DFT results

With harmonic transition-state theory on r2SCAN+rVV10//rev-vdW-DF2, we obtain for AlFI₃(ads) → AlI₃(ads) + F(ads) on RhAl(110) with mixed Al/Rh termination (remark: the same calculation in rev-vdW-DF2 missed its lab check on barriers; an adsorbate has partly split; only an estimate, as no saddle converged; further bonds break past the saddle) a lg(k_fwd/s⁻¹) at 200 °C of -1.4, a lg(k_fwd/s⁻¹) at 300 °C of 1.1 and a lg(k_fwd/s⁻¹) at 400 °C of 2.9.
With harmonic transition-state theory on optB88-vdW//rev-vdW-DF2, we obtain for the reaction Rh(acac)(cod)* → Rh(cyclo[CH2CH2CHCHCH2CHCHCH])(acac)* + H* on Rh(111) (acac: acetylacetonate, cod: 1,5-cyclooctadiene) (remark: the same calculation in rev-vdW-DF2 missed its lab check on barriers) a lg(k_fwd/s⁻¹) at 200 °C of 4.9, a lg(k_fwd/s⁻¹) at 300 °C of 6.2, a lg(k_fwd/s⁻¹) at 400 °C of 7.2, a lg(k_rev/s⁻¹) at 300 °C, site-normalised, unit coverages of 3.7 and a log10 of the reaction probability per gas-surface collision at 300 °C of 0.0.
With harmonic transition-state theory on RPBE//rev-vdW-DF2, we obtain for Al(CH₃O)I₂(ads) → Al(CH₃O)I(ads) + I(ads) on Al-terminated Al₃Ta(110) a lg(k_fwd/s⁻¹) at 200 °C of 8.6, a lg(k_fwd/s⁻¹) at 300 °C of 9.3, a lg(k_fwd/s⁻¹) at 400 °C of 9.8, a lg(k_rev/s⁻¹) at 300 °C, site-normalised, unit coverages of 11.6 and a log10 of the reaction probability per gas-surface collision at 300 °C of 0.0.
With harmonic transition-state theory on rev-vdW-DF2, we obtain for CHOH(ads) → HCO(ads) + H(ads) on Al₃Sc(111) with mixed Al/Sc termination (remark: this method missed its lab check on barriers) a lg(k_fwd/s⁻¹) at 200 °C of 7.6, a lg(k_fwd/s⁻¹) at 300 °C of 8.6, a lg(k_fwd/s⁻¹) at 400 °C of 9.2 and a lg(k_rev/s⁻¹) at 300 °C, site-normalised, unit coverages of 2.1.